Computed values

## titanium zirconium bismuth phosphide (Ti₃ZrBi₂P₂) (P6̄m2, No. 187), P = 10 GPa
PBEsol results
calculated band gap: 0.00 eV

## Sc-Ir-Cu-Al compound Sc₃IrCu₂Al₃ (P6̄2m, No. 189)
AM05 results
calculated band gap: 0.00 eV